First-principles data

* Lu2CaS4 (space group I41/amd), In substituting for Ca, 1 in 4: PET-OMat-S+D3(BJ) (machine-learned potential) substitution energy 3.54 eV
* Cd4Zn2TeS5 (space group C2): Stillinger-Weber (force field) volume 24.5 Å³ per atom